DFT results

Formula, Symmetry, System, Method, Remark, Result
1T-PtS2, -, "Fe-on-Pt substitution, 16.7% Fe-doped", DFT-LDA, "doubtful: the moment doesn't fit the electron count, so bands are partly filled on this k-mesh", total magnetization of the cell 1.525 Bohr magnetons; maximum local spin moment 1.244 Bohr magnetons
monoclinic Co2FeMnNi4, C2/m, "Ti-on-Mn substitution, 1-in-4 replacement", r²SCAN, doubtful, electronic DOS in a window of about ±0.4 eV centered on the Fermi energy 0.670 states/eV per atom; spin polarization ratio near the Fermi energy -48.09 %; total magnetization of the cell 43.55 Bohr magnetons; maximum local spin moment 3.425 Bohr magnetons
CaPS3, R-3, "sheet, 2 layers", rVV10, -, theoretical band gap 2.72 eV
tetragonal Au2InMg7, I4/mmm, "neutral In-site vacancy, 50-atom cell, chemical potentials of the pure elements", HSE, doubtful: it includes the strain energy of another functional's geometry, ΔE_f 1.44 eV
tetragonal Hf2Nb2Zn, I4/mmm, "(110) facet, 7.0 Å thin film", HSEsol, doubtful: it includes the strain energy of another functional's geometry, surface energy 2.15 J/m²
hexagonal Al3Co2Hf3Rh, P-62m, "(10-10) facet, 17.8 Å thin film", GGA-PBEsol, -, surface energy 2.38 J/m²
orthorhombic ordered GeS0.5Te0.5, Pmc21, "atomically thin sheet, 4-layer-thick film", HSE, doubtful, conduction band minimum below the vacuum level 3.33 eV
cubic CoRhSnZn, F-43m, "Mn-on-Co substitution, 25% Mn-doped", SCAN+rVV10, -, electronic DOS in a window of about ±0.4 eV centered on the Fermi energy 0.355 states/eV per atom; spin polarization ratio near the Fermi energy 1.19 %; maximum local spin moment 3.835 Bohr magnetons
monoclinic CdHg4Mg2Te7, Cm, "As-on-Te substitution (site 5 of 7), 1-in-21 replacement", GGA-PBEsol, -, theoretical highest occupied to lowest unoccupied eigenvalue gap 0.000 eV
monoclinic Al4AsN2P, Cc, -, HSE, -, theoretical band gap 0.48 eV
RuZn3Cd3, C2/m, -, PET-OMat-S (machine-learned potential), -, Hill shear modulus 38.19 GPa; polycrystalline Young's modulus (Hill) 100.0 GPa; largest normal-mode wavenumber at the simulation cell's Brillouin-zone center 216.2 cm-1; ΔH_mix relative to RuZn6 (Fm-3m) and RuCd6 (Fm-3m) 70.02 meV/atom; VRH Poisson's ratio 0.310; aggregate compressional wave velocity V_P 4.118 km s⁻¹
orthorhombic ordered CdS0.6Se0.4, Immm, "(100) facet, 5.8 Å thin film", PET-MAD-S 1.6 (machine-learned potential), -, surface energy 0.82 J/m²
Mn5FeGe3, P63/mcm, "Co substituting for Mn (11-fold site), 1 in 20", HSE, -, electronic DOS in a window of about ±0.4 eV centered on the Fermi energy 0.292 states/eV per atom; spin polarization ratio near the Fermi energy -42.69 %; total magnetization of the cell 75.15 Bohr magnetons; maximum local spin moment 3.626 Bohr magnetons
tetragonal InIr2W, P4/mmm, "(110) facet, 12.1 Å thin film", GGA-PBEsol, -, electron work function 4.69 eV
SnSb2TeSe3, P1, -, r2SCAN+rVV10, -, cell volume per atom 28.7 Å³ per atom
triclinic AlAs2Ga3PSb, P1, -, PET-OMat-S (machine-learned potential), -, aggregate compressional wave velocity V_P 4.910 km s⁻¹; aggregate shear-wave velocity V_S 2.885 km s⁻¹; Debye temperature derived from elastic moduli 328.1 K
cubic InTi3, Pm-3m, "(111) facet, 7.1 Å thin film", r2SCAN+SOC, -, surface energy 1.82 J/m²
monoclinic CrCsP2S7, C2, "Sb-on-S substitution (site 4 of 4), 1-in-28 replacement", r²SCAN, -, total magnetization of the cell 11 Bohr magnetons; maximum local spin moment 2.947 Bohr magnetons
Zr3NbAl2C2, P3m1, -, PET-OMAD-S (machine-learned potential), -, cell volume per atom 16.2 Å³ per atom
monoclinic PtTi5Zn2, C2/m, "In-on-Zn substitution, 1-in-8 replacement", r²SCAN, -, electronic DOS in a window of about ±0.4 eV centered on the Fermi energy 1.090 states/eV per atom
orthorhombic MgN4Sc2Sn, Pmm2, -, HSE, -, theoretical maximum gap around the Fermi energy 1.804 eV; theoretical highest occupied to lowest unoccupied eigenvalue gap 1.804 eV
rhombohedral AuMg4PdPt2, R-3m, "Ga-on-Pt substitution, 1-in-8 replacement", r2SCAN-L, -, electronic DOS in a window of about ±0.4 eV centered on the Fermi energy 0.327 states/eV per atom
AlB2-type B2Zr, -, "Na-on-Zr substitution, 25% Na-doped", LDA (VWN), -, electronic DOS in a window of about ±0.4 eV centered on the Fermi energy 0.247 states/eV per atom
tetragonal CHfN2Zr2, I4/mmm, -, r²SCAN, -, electronic DOS in a window of about ±0.2 eV centered on the Fermi energy 0.252 states/eV per atom